Simulation summary

When the reaction NbCp2* → Nb(Cp)* + (Cp)* on Si-terminated NbSi2(10-12) is calculated with harmonic transition-state theory on rev-vdW-DF2 (remark: this method missed its lab check on barriers), the log₁₀ of the forward rate constant k_f (s⁻¹) at 200 °C is 11.3, the log₁₀ of the forward rate constant k_f (s⁻¹) at 300 °C is 11.7, the log₁₀ of the forward rate constant k_f (s⁻¹) at 400 °C is 11.9 and the log10 of the reverse rate constant in s⁻¹ at 300 °C, per site at unit coverages is 1.1.